YZr₂Al₆ intermetallic (P6/mmm, hexagonal) / r2SCAN / formation energy -0.49 eV/atom
RaZnOS (Cmcm) / r2SCAN / nearest neighbours (Zn–O) 1.99 Å / nearest neighbours (Zn–S) 2.35 Å / nearest neighbours (Ra–O) 2.93 Å